Calculated properties

compound; space group; system; method; remark; result
lithium cadmium tin antimonide (Li6Cd5SnSb4); I-4; gap: own, wavelength: 365, period: 100, width: 30, height: 150; Meep, on r2SCAN+rVV10; -; "365 nm extinction ratio as a wire-grid polarizer 50.5 dB; transmission of the wire grid at 365 nm 59 %"
ullmannite-type IrSbSe; P213; -; Meep, on r2SCAN with the gap of HSE06; -; "365 nm extinction ratio as a wire-grid polarizer 53.3 dB; transmission of the wire grid at 365 nm 55 %"
LiNi2O4; P4332; gap: own, wavelength: 365, period: 100, width: 30, height: 150; Meep, on r2SCAN+U; -; "365 nm extinction ratio as a wire-grid polarizer 25.6 dB; transmission of the wire grid at 365 nm 66 %"
barium palladium silicide (Ba4Pd3Si20); Pm-3n; gap: HSE06, wavelength: 365, period: 100, width: 30, height: 150; an index that was given by hand; with an index that was given by hand; "365 nm extinction ratio as a wire-grid polarizer 52.3 dB; transmission of the wire grid at 365 nm 59 %; film n at 365 nm 3.91; Im(ñ) of the film at 365 nm 2.30"
MoGeSi; P4/nmm; -; Meep, on r2SCAN; -; "365 nm extinction ratio as a wire-grid polarizer 48.7 dB; transmission of the wire grid at 365 nm 58 %"
Be4SbO7; F-43m; -; Meep, on r2SCAN; -; "365 nm extinction ratio as a wire-grid polarizer 0.2 dB; transmission of the wire grid at 365 nm 95 %"
W2OsN; P63/mmc; -; Meep, on r2SCAN; -; "365 nm extinction ratio as a wire-grid polarizer 52.2 dB; transmission of the wire grid at 365 nm 55 %"
bismuth platinum oxide (BiPtO); P4/nmm; -; Meep, on r2SCAN; -; "365 nm extinction ratio as a wire-grid polarizer 30.1 dB; transmission of the wire grid at 365 nm 66 %"